First-principles data

Q: What does WC give for Al4NbRu5 (P4/mmm, No. 123)?
A: The electronic density of states near the Fermi level (within about 0.2 eV) is 0.614 states/eV per atom.

Q: What does LAK give for NbPtS6Sn (P3m1, No. 156) (under an applied pressure of 2 GPa)?
A: The electronic density of states near the Fermi level (within about 0.2 eV) is 0.257 states/eV per atom.

Task: estimate the DFT-PBEsol result for Ca2MgNi4Al3 (P-4m2) (+1.6% uniaxial strain along [001], other dimensions held) (remark: doubtful).
Answer: electronic density of states near the Fermi level (within about 0.2 eV) 0.606 states/eV per atom

Q: What does DFT-r2SCAN give for AsBaNa6 (R-3m, No. 166)?
A: The electronic density of states near the Fermi level (within about 0.2 eV) is 0.472 states/eV per atom.

Q: What does r2SCAN+D3(BJ)-ATM give for Sc3Ru2Ga (P4/mmm) (-2% biaxial strain in the (001) plane)?
A: The electronic density of states near the Fermi level (within about 0.2 eV) is 0.445 states/eV per atom, the elastic strain energy is 9.383 meV/atom and the average in-plane stress (σ_xx + σ_yy)/2 (tensile > 0) is -4.631 GPa.

Task: estimate the DFT-PBEsol result for In2Pd6Sc (P-62m, No. 189).
Answer: electronic density of states near the Fermi level (within about 0.2 eV) 0.397 states/eV per atom, Hill shear modulus 41.02 GPa, VRH-averaged elastic modulus E 112.6 GPa, C11 232.4 GPa, C12 139.8 GPa and C13 106.8 GPa

Task: estimate the DFT-PBEsol result for MgNi4Si3Y2 (P-4m2, No. 115) (biaxially strained by +1.5% in the (110) plane, cell otherwise fixed).
Answer: electronic density of states near the Fermi level (within about 0.2 eV) 0.682 states/eV per atom, elastic strain energy 5.884 meV/atom and average in-plane stress (σ_xx + σ_yy)/2 (tensile > 0) 4.096 GPa

Q: What does HLE17 give for Ir7Co (Fm-3m)?
A: The electronic density of states near the Fermi level (within about 0.2 eV) is 0.940 states/eV per atom, the spin polarisation near the Fermi level is -3.50 % and the largest on-site spin moment is 2.156 μ_B.

Task: estimate the optB88-vdW result for Ir2NiPt (I-4m2, No. 119) (remark: doubtful: the average over energy may be far from the value at the Fermi level itself, and can even change the other way).
Answer: electronic density of states near the Fermi level (within about 0.2 eV) 1.188 states/eV per atom

Q: What does rSCAN give for CoO6Pb2Sb (Fm-3m, No. 225)?
A: The electronic density of states near the Fermi level (within about 0.2 eV) is 0.510 states/eV per atom, the spin polarisation near the Fermi level is -99.91 % and the largest on-site spin moment is 3.012 μ_B.

Task: estimate the AM05 result for Ag3CuIn2 (Amm2).
Answer: electronic density of states near the Fermi level (within about 0.2 eV) 0.260 states/eV per atom

Task: estimate the DFT-PBEsol result for Cu2GeHgSe2Te2 (C2, No. 5).
Answer: electronic density of states near the Fermi level (within about 0.2 eV) 0.066 states/eV per atom

Task: estimate the DFT-PBEsol result for Al2NiCu2 (I4/mmm).
Answer: electronic density of states near the Fermi level (within about 0.2 eV) 0.302 states/eV per atom

Task: estimate the DFT-r2SCAN result for HgMgMn2STe3 (Pm, No. 6) (remark: not the ground state).
Answer: electronic density of states near the Fermi level (within about 0.2 eV) 0.037 states/eV per atom, spin polarisation near the Fermi level 77.82 % and largest on-site spin moment 4.426 μ_B

Task: estimate the DFT-r2SCAN result for NbTa3 (Cmcm, No. 63).
Answer: electronic density of states near the Fermi level (within about 0.2 eV) 1.253 states/eV per atom

Task: estimate the revTPSS result for Co3Fe3Pt2 (P-4m2, No. 115).
Answer: electronic density of states near the Fermi level (within about 0.2 eV) 0.865 states/eV per atom, spin polarisation near the Fermi level -61.26 % and largest on-site spin moment 2.893 μ_B

Task: estimate the DFT (LDA) result for Cu3InS6 (Cmmm).
Answer: electronic density of states near the Fermi level (within about 0.2 eV) 0.694 states/eV per atom

Task: estimate the N12 result for Cu3V (Fm-3m, No. 225).
Answer: electronic density of states near the Fermi level (within about 0.2 eV) 0.572 states/eV per atom, average electron speed at the Fermi level 2.624 10⁵ m/s, Hill shear modulus 58.96 GPa, VRH-averaged elastic modulus E 157.1 GPa, Poisson's ratio ν_H in the Hill approximation 0.332 and speed of sound (longitudinal, polycrystalline) 5.294 km s⁻¹

Q: What does DFT-r2SCAN give for Sn4GeSi3 (P3m1) (at 3 GPa)?
A: The electronic density of states near the Fermi level (within about 0.2 eV) is 0.227 states/eV per atom.

Task: estimate the SCAN result for N5W2Zr3 (P-6m2, No. 187).
Answer: electronic density of states near the Fermi level (within about 0.2 eV) 0.246 states/eV per atom

Task: estimate the DFT-PBEsol result for Al3FeSc4 (P4/mmm, No. 123) (+2.4% isotropic strain within the (001) plane).
Answer: electronic density of states near the Fermi level (within about 0.2 eV) 0.412 states/eV per atom and average in-plane stress (σ_xx + σ_yy)/2 (tensile > 0) 2.145 GPa

Task: estimate the DFT (LDA) result for rock-salt cadmium(II) telluride (-0.75% isotropic strain within the (110) plane).
Answer: electronic density of states near the Fermi level (within about 0.2 eV) 0.500 states/eV per atom and average electron speed at the Fermi level 5.737 10⁵ m/s

Task: estimate the DFT-PBEsol result for NiRuSi3V (R3m, No. 160).
Answer: electronic density of states near the Fermi level (within about 0.2 eV) 0.567 states/eV per atom

Task: estimate the DFT-PBEsol result for Al2IrMn2PtRu2 (P-4m2, No. 115).
Answer: electronic density of states near the Fermi level (within about 0.2 eV) 0.646 states/eV per atom, spin polarisation near the Fermi level 95.46 %, Hill shear modulus 111.8 GPa, VRH-averaged elastic modulus E 289.6 GPa, C11 414.4 GPa and C12 104.4 GPa